Within r²SCAN+rVV10, a slab model of the orthorhombic Pca21 ZrO2 (010) surface (free-standing, 6 cation layers) (polar c axis, 1 × (3 O → 2 N) per 27 Å² cell on each surface) (remark: the same calculation in HSE06 missed its lab check; the k-mesh can miss a band edge) is found to have an ionization energy from the bulk VBM averaged over both surfaces of 6.02 eV.
Within HSE06 on r²SCAN+rVV10 geometries, a substrate-free HfO2 film 6 cation layers thick, cut parallel to the (100) plane of the monoclinic P21/c crystal (1 × 3 O removed and 1 × 2 N added per 27 Å² of each surface) (remark: not checked against measurements; the k-mesh can miss a band edge) is found to have a depth of the valence band maximum below the higher of the two surface vacuum levels of 6.06 eV, an ionization energy of the surface with the lower vacuum level of 5.94 eV, an EEA on the high-vacuum-level side of the film of 2.60 eV, an electron affinity of the surface with the lower vacuum level of 2.48 eV and a theoretical energy band gap (counting any surface states) of 3.46 eV.
an antipolar Pbca Hf0.5Zr0.5O2 (211) slab in vacuum (5 cation layers) (indexing cell: 10.0 × 5.2 × 5.1 Å, cation order: alternating Hf/Zr planes, H2O coverage: 4 per 90 Å² cell on each face) was studied in r²SCAN+rVV10 (remark: the same calculation in HSE06 missed its lab check; sensitive to the arrangement of H; the k-mesh can miss a band edge), where its bulk-referenced ionization potential on the side with the higher vacuum level equals 6.80 eV and its bulk-referenced ionization potential on the side with the lower vacuum level equals 6.43 eV.
a substrate-free TiO2 film (tetragonal rutile, P42/mnm) with (110) orientation and 3 layers of cations (pristine surface) was studied in HSE06 on r²SCAN+rVV10 geometries (remark: not checked against measurements; the k-mesh can miss a band edge), where its ionisation potential averaged over the two faces equals 8.46 eV, its mean of the top- and bottom-surface EAs equals 5.47 eV and its theoretical energy band gap (counting any surface states) equals 3.00 eV.